First-principles data

According to rev-vdW-DF2, the surface reaction H2O* → OH* + H* over Rh(111) in the presence of 1.9 adsorbed acac groups per nm² (1.57 nm² cell, acac: acetylacetonate) (remark: this method missed its lab check on clean surfaces' barriers; any barrier to entering the layer is left out) has an ETS relative to the gas-phase reactant of 0.21 eV.
At the B3LYP-D4/C-PCM with 12 explicit outer waters level, aqueous [Cr(C2H4O7P2)(H2O)4]⁻ (octahedral, quartet, ligand bound by 2 phosphoryl O, protonated at alcohol O; ligand, in any protonation state: 1-hydroxyethane-1,1-diphosphonate) shows an average distance from chromium to the bound phosphoryl oxygen of 1.938 Å, an average chromium–water bond length of 2.034 Å, a number of hydrogen bonds donated to outer-sphere water molecules of 5 and a total number of HBs accepted from the outer solvating waters of 10.
At the r2SCAN+rVV10 level, a rearranged form of bare monoclinic ZrO2(001), after replacing 11.2 O per nm² by S (1.07 nm^2 surface supercell) (remark: a rebuilt layer, which a real surface needn't reach; from a provisional projection) shows a back-bond strength as mean ICOHP before modification, Zr–O bonds that stay intact at surface Zr bonding to 1 added S of -4.07 eV and a mean ICOHP of the intact Zr–O back bonds after modification, for surface Zr bonded to 1 added S of -4.18 eV.
At the r2SCAN+rVV10 level, a gain peak (mostly the C-H stretch of CH3 bonded to Al and Mo) in the infrared difference spectrum (after less before, reacting groups only, field normal to the surface, 20 cm-1 line width) of the step AlMe3 → AlMe2* + Me* on Mo(110) (clean) (supercell cross-section 1.1 nm²) (remark: such values missed their lab check in r2SCAN+rVV10; the product may have lower forms) shows a harmonic vibrational frequency of 2717 cm⁻¹.